optPBE-vdW run on GaCoFeZr in F-43m finished: heat of formation = -0.38 eV atom⁻¹
PET-OMat-S (machine-learned potential) run on Tl2MgSiTeSe3 in Cm finished: heat of formation = -0.60 eV atom⁻¹
HSE06 run on 2H-YCuO2 in P63/mmc, +1.2% biaxial strain in the (10-10) plane finished: computed Eg = 4.00 eV; vs experiment: unstrained YCuO2 (phase not stated): optical gap = 3.5 eV
HSE06+D3 run on C4H6N2Te2Ge in Pmmn, at 1 GPa finished: computed Eg (direct) = 3.321 eV
PET-OMAD-S (machine-learned potential) run on ordered Ga0.2In0.8As0.2Sb0.8 in R3m finished: volume = 32.3 A^3/atom
PBEsol run on La2Rh in R-3m finished: DOS within ~0.2 eV of EF = 1.048 states/eV per atom, mean Fermi velocity ⟨vF⟩ = 3.754 10⁵ m/s
MACE-MPA-0 (machine-learned potential) run on B2 AgSc in Pm-3m (remark: without LO-TO splitting) finished: highest optical phonon frequency at Γ = 142 cm⁻¹
r2SCAN run on In3B2NAs4 in Imm2 finished: heat of formation = 0.23 eV atom⁻¹
r²SCANh run on TmCsS2 in R-3m, biaxially strained by +2% in the (0001) plane, cell otherwise fixed finished: magnetic moment = 0.50 μB/atom
r2SCAN run on MnH2 in I4/mmm, at 10 GPa (remark: not the ground state) finished: volume = 6.1 A^3/atom
r2SCAN run on ordered Fe3Ga0.5In0.5 in P4/mmm, lattice fixed to that of Fe6GaAl finished: average nearest-neighbor distance = 2.529 angstrom, mean bond length between the In site and its 12 nearest neighbours = 2.618 angstrom
rVV10 run on Mo3ReS7Se in P3m1 (remark: without LO-TO splitting) finished: highest optical phonon frequency at Γ = 437 cm⁻¹
SevenNet-0 (machine-learned potential) run on AlPdNi2 in P4/mmm finished: bulk modulus B0 = 158 GPa
Stillinger-Weber (force field) run on Cd3Hg3SSe5 in P3m1 finished: Voigt–Reuss–Hill shear modulus = 25.43 GPa, Young's modulus (Voigt–Reuss–Hill average) = 66.12 GPa, C11 = 91.45 GPa, C12 = 38.96 GPa, C13 = 35.05 GPa, C33 = 94.73 GPa
WC run on AgTi2 in I4/mmm, +1.5% [100] uniaxial strain finished: DOS within ~0.2 eV of EF = 0.646 states/eV per atom, mean Fermi velocity ⟨vF⟩ = 3.431 10⁵ m/s
LDA run on AlPt8 in I4/mmm, -2% [001] uniaxial strain finished: DOS within ~0.2 eV of EF = 0.882 states/eV per atom, strain-induced change in total energy = 2.740 meV atom⁻¹, uniaxial normal stress (compression negative) = -2.935 GPa
SevenNet-0 (machine-learned potential) run on GaMo3C2 in P63/mmc finished: C44 = 59.38 GPa, VRH Poisson's ratio = 0.413, polycrystalline longitudinal sound velocity = 5.938 km s⁻¹, speed of sound (shear waves, polycrystal) = 2.290 km s⁻¹, Debye temperature (elastic) = 333.5 K
PET-OMat-S (machine-learned potential) run on RbIrS2 in P63/mmc finished: Voigt–Reuss–Hill shear modulus = 35.51 GPa, Young's modulus (Voigt–Reuss–Hill average) = 89.87 GPa, C11 = 143.9 GPa, C12 = 49.22 GPa, C13 = 36.58 GPa, C33 = 75.45 GPa
r2SCAN run on Ag4HgAs2 in R-3m finished: heat of formation = 0.18 eV atom⁻¹
PET-OMAD-S (machine-learned potential) run on ordered In0.5Al1.5NP in Cmm2 finished: Debye temperature (elastic) = 495.0 K
MGGAC run on RhIr3La2Ge4 in P-4m2 (remark: doubtful: the k-mesh, or the interpolation on it, may be too coarse) finished: DOS within ~0.2 eV of EF = 0.560 states/eV per atom
HSE06 run on BaSr2MgAs2O in I4mm, on the lattice of BaSr2MgSb2O finished: computed Eg = 0.82 eV
MS-B86bl run on NiVLa2O6 in R-3, (0001) plane strained biaxially by +1% (remark: not the ground state) finished: magnetic moment = 0.30 μB/atom
HSE06 run on ordered Au2Te0.5Se2.5 in I4/m (remark: doubtful: it includes the strain energy of another functional's geometry) finished: heat of formation = 0.13 eV atom⁻¹